DFT results

| Compound | System | Theory | Remark | Isotropic As-75 hyperfine coupling of the atom with the most spin (charge state +1) [MHz] |
|---|---|---|---|---|
| a regular As-As bond with added 2 H near the interface of Al2O3 on As-terminated GaAs(001) | 1.0 Å into the GaAs from interface 1, the upper As-terminated (001) face of GaAs against Al2O3 | hybrid DFT (HSE06) | one site in one model; this method missed its lab check | 20.4 |